crystal & case & method & remark & ⁷¹Ga C_Q [MHz] & electric-field-gradient (EFG) asymmetry η \\
\hline
InGaZnO₄ (amorphous, low density, 5.53 g/cm³) & Ga atom (with a share of the trapped electrons; neighbours O at 1.87 and 2.03 Å; nearest metal Zn at 2.53 Å; 3.81 Å from the defect) at interstitial H (charge -1; as a hydroxyl; nearest metals Ga at 2.2 Å, Zn at 2.4 Å, In at 2.7 Å, Ga at 2.8 Å and Zn at 2.9 Å) & r2SCAN & such values missed their lab check; a learned potential made the glass; metals trap two of the electrons, and in HSE06 such forms are almost never as stable as charge +1; includes a lasting rearrangement of the glass; the sign means little, as η is near 1 & 44.3 & 0.97 \\